Computed values

compound & symmetry & case & method & remark & result & experiment \\
\hline
monoclinic ordered Ga$_{0.4}$Al$_{0.6}$P$_{0.6}$Sb$_{0.4}$ & Cm & Zn substituting for Ga (site 1 of 2), 1 of 6 replaced & MS2 & - & calculated largest E$_{g}$ near the Fermi energy 0.935 eV; calculated energy separation between the highest filled and lowest empty states 0.000 eV & - \\
PdCd & - & (110) film, ~11 Å thick, outermost Cd replaced by Hg & DFT (PBEsol) & - & E$_{vac}$ − E$_{F}$ 4.45 eV & - \\
orthorhombic SrMg$_{2}$In$_{6}$ & Immm & - & MACE-MPA-0 (machine-learned potential) & without LO-TO splitting & maximum zone-center phonon frequency (no LO-TO splitting) 204 1/cm & - \\
orthorhombic Sc$_{3}$SeS$_{2}$ & Immm & (001) surface, 16.7 Å thick layer & r2SCAN+SOC & - & N(E) within ~0.2 eV of E$_{F}$ 0.645 states/eV per atom & - \\
orthorhombic Cd$_{6}$SSe$_{2}$Te$_{3}$ & C222 & neutral Cd vacancy (next to 2 Se and 2 Te), 24-atom supercell & PBE0-1/3 & - & calculated largest E$_{g}$ near the Fermi energy 2.597 eV; calculated energy separation between the highest filled and lowest empty states 2.597 eV & - \\
Pt3Ni3Ge4 & Amm2 & neutral Ge vacancy (next to 4 Ni and 4 Pt), 30-atom cell, from the pure elements & r2SCAN+rVV10 & doubtful: it includes the strain energy of another functional's geometry & defect formation energy 1.89 eV & - \\
monoclinic Fe$_{2}$Pd$_{8}$Sb & C2/m & (001) surface, 11.8 Å thick layer & HSE06 hybrid DFT & doubtful: it includes the strain energy of another functional's geometry & surface energy σ 1.59 J/m2 & - \\
Y2VO5 & C2/c & - & TASK & - & highest spin moment of any atom 1.006 Bohr magnetons & - \\
tetragonal Sr$_{2}$CoPdN & P4/mmm & - & r2SCAN meta-GGA & - & N(E) within ~0.4 eV of E$_{F}$ 0.423 states/eV per atom & - \\
tetragonal V$_{8}$N & P4$_{2}$/mnm & (100) surface, 4.3 Å thick layer & DFT (PBEsol) & - & surface energy σ 3.01 J/m2 & - \\
orthorhombic copper cadmium germanium selenide & Pmn2$_{1}$ & As substituting for Se (site 3 of 3), 1 of 16 replaced & r2SCAN meta-GGA & - & calculated largest E$_{g}$ near the Fermi energy 0.282 eV; calculated energy separation between the highest filled and lowest empty states 0.000 eV & undoped Cu2CdGeSe4 (orthorhombic, Pmn21): band gap 1.2 eV \\
monoclinic Cu$_{2}$HfSe$_{3}$ & C2/m & - & MACE-MPA-0 (machine-learned potential) & - & heat of formation -0.74 eV/atom & - \\